Computed values

polar orthorhombic (Pca21) HfO2 with Y on 6.25% of the cation sites and compensating vacancies on 1.56% of the O sites, (001) film at -3% biaxial strain, one quasi-random Hf30Y2O63 cell, uniform polarization reversal through the tetragonal structure by r²SCAN (remark: not checked against measurements) => switching barrier 70.9 meV per formula unit, energy of the reversed state relative to the start, with the dopants left in place 22.0 meV per formula unit, spontaneous polarization (half the charge switched along c) 56.0 μC/cm²